Computed values

crystal  space group  case  method  result
double perovskite RuLa$_2$LiO$_6$  -  -  HSE  computed minimum direct band gap 2.53 eV
InCd$_2$AgS$_4$  Pmn2$_1$  (100) facet  r2SCAN+rVV10  specific surface energy 0.55 J m-2